{"formula": "YZrN₂", "sg": "P4/nmm, No. 129", "xc": "r²SCAN", "formation energy from the elements [eV per atom]": -1.93}
{"formula": "Pt₁₁Bi₁₆I₆", "sg": "P42₁2, No. 90", "xc": "r²SCAN+rVV10", "formation energy from the elements [eV per atom]": -0.29}
{"formula": "SrRuIn4", "sg": "Pmma", "xc": "r²SCAN", "formation energy from the elements [eV per atom]": -0.35}
{"formula": "TlFe(CO₃)(SeO₃)", "sg": "R3, No. 146", "xc": "r²SCAN+U+rVV10", "formation energy from the elements [eV per atom]": -1.29}
{"formula": "Ba₃Ti₂Nb₂O₁₂", "sg": "Pn3̄m, No. 224", "xc": "HSE", "formation energy from the elements [eV per atom]": -3.04}
{"formula": "CsCaDySe3", "sg": "P21/c", "xc": "r²SCAN", "formation energy from the elements [eV per atom]": -2.09}
{"formula": "Nb₂₀Ir₃Ga₇", "sg": "Pm, No. 6", "xc": "r²SCAN", "formation energy from the elements [eV per atom]": -0.41}
{"formula": "Li2Zr3N4", "sg": "P-3m1", "xc": "r²SCAN", "formation energy from the elements [eV per atom]": -1.55}